DFT results

CH2NCCH adsorbed on CoAl(110) exposing both Al and Co atoms was studied in rev-vdW-DF2 (remark: this method missed its lab check), where its binding energy to the surface (negative if bound) equals -3.40 eV and its E_f [CH4(g)/NH3(g)/H2(g) reference] equals 3.84 eV.
Within DFT-r2SCAN, the (100) facet of Nb-Al compound NbAl3 (I4/mmm) (D022 structure, 15.3 Å slab, relaxed in the 1×1 cell, cut between atomic planes 1.92 Å apart, with Nb and Al outermost on both sides, for the Al atom 0.04 Å below the outermost atom) is found to have a z − z_bulk (z along the outward surface normal) of -0.04 Å, an in-plane shift Δr∥ from the bulk lattice site of 0.00 Å, a QTAIM atomic charge of 0.24 e and a nearest Al–Nb separation of 2.696 Å.
The reaction [C2H5O]* + HfCl4 → Cl* + [C2H5O]HfCl3* at a full inhibitor layer of ethanol (bound by EtOH + OH* → C2H5O* + H2O; 4.5 per nm²) on hydroxylated monoclinic ZrO2(-111), with 4.5 bridging OH per nm² (1.33 nm² cell, gas at 10 Pa) was studied in transition-state theory on optB88-vdW//r²SCAN+rVV10 (remark: not checked against measurements; from a constrained structure, not a true saddle; in the adsorbed product the ligand only bridges to the surface; other bonds change too; the separated products may be too high; with estimated vibrations), where its base-10 logarithm of the per-site net rate in s⁻¹ at 150 °C, assuming no competing reactions equals 3.9, its base-10 logarithm of the per-site net rate in s⁻¹ at 250 °C, assuming no competing reactions equals 3.2 and its base-10 logarithm of the per-site net rate in s⁻¹ at 350 °C, assuming no competing reactions equals 2.7.
Within ωB97X-D3(BJ), gaseous AsCl2(SMe)⁺ (doublet, cation of: dichloro(methanethiolato)arsine) is found to have an E_ZPE of 1.128 eV, a harmonic wavenumber of the lowest-frequency vibration of 52 cm⁻¹ and an ω_max (harmonic) of 3190 cm⁻¹.
Within optB88-vdW//r²SCAN+rVV10, the reaction O-H* + Si(nPr)Cl3 → O-Si(nPr)Cl2* + HCl (Si(nPr)Cl3 = trichloro(propyl)silane) on amorphous SiO2 surface with an OH density of 4.1 nm⁻² (1.45 nm² cell) (remark: r2SCAN+rVV10 missed its lab check on barriers; one patch of a glass that a learned potential made; the slab has a lower form) is found to have an activation barrier from the adsorbed state of 1.46 eV and a ΔE‡ relative to the separated reactants of 0.36 eV.
Within DFT-HSE06, B_i in 4H-SiC (4H polytype, charge 0, spin 1/2, about Cs symmetry) (remark: this charge is never the stable one) is found to have a total net spin on boron atoms of 0.07 electrons, a total net spin on carbon atoms of 0.64 electrons and a total net spin on silicon atoms of 0.29 electrons.
Cl substituting for Ni at the coincidence interface of NiAl(110) with Si-terminated 3C-SiC(111) (one solute atom per 1.16 nm², matched at 10:14 surface cells, rotated by 10.9°, SiC strained by 1.4% and -0.6%) was studied in RPBE (remark: the same calculation in r2SCAN missed its lab check; an idealized interface, with no sites tried inside the SiC), where its change in ideal work of separation per segregant atom, Rice-Wang thermodynamic model, segregant on the NiAl fracture surface (negative if embrittling) equals -2.11 eV.
An In atom (bonded to 5 O; 2.70 Å from the defect) at interstitial H (charge +1; as a hydroxyl; nearest metals Zn at 2.6 Å, Ga at 2.7 Å, In at 2.7 Å, Zn at 2.7 Å and Zn at 2.8 Å) in a-InGaZnO4 (cooling rate 270 K/ps) was studied in HSE06 on r²SCAN geometries (remark: such values missed their lab check, which had only other elements; a learned potential made the glass), where its C_Q (e²qQ/h) of ¹¹⁵In equals -340 MHz.